| Formula | Space group | Method | ε′(633 nm) | Imaginary part of the relative permittivity at 633 nm |
|---|---|---|---|---|
| tetragonal Cu2CaSi2 | P4/nmm | r²SCAN | -4.7 | 12 |
| tetragonal Au2V5Ti | P-4m2 | r²SCAN | -3.1 | 30 |
| monoclinic Sn2Sr2As2P | C2/m | r2SCAN+rVV10 | 9.5 | 9.0 |
| trigonal Ir2Ru | P-3m1 | r²SCAN | -27 | 42 |
| orthorhombic PdHf4C2 | Cmcm | r²SCAN | -1.1 | 12 |
| rhombohedral Sn4AuNi2 | R-3m | r²SCAN | -2.4 | 25 |
| monoclinic Au2Sr3Ge4 | C2/m | r²SCAN | 3.6 | 14 |
| tetragonal Ga4RuNi3Y2 | P-4m2 | r²SCAN | -7.6 | 17 |
| orthorhombic Sn2YTe4 | Cmcm | r2SCAN+rVV10 | 15 | 22 |
| orthorhombic NiW3B3 | Cmcm | r²SCAN | 4.1 | 26 |
| monoclinic Ag3Pd2Y2 | C2/m | r²SCAN | -3.0 | 12 |
| orthorhombic GaCu2 | Pnma | r²SCAN | -15 | 15 |
| TaPd4Zn5 | P4/mmm | r²SCAN | -7.6 | 16 |
| orthorhombic PtNi2P | Cmcm | r²SCAN | -2.5 | 20 |
| hexagonal dicalcium silicide | P6_3/mmc | r²SCAN | 16 | 20 |
| monoclinic Ga2Au3Ag4 | C2/m | r²SCAN | -19 | 13 |